Task: estimate the OFR2 result for Ni1 Pd2 Pt1 Si4 (space group Amm2).
Answer: theoretical band gap 0.00 eV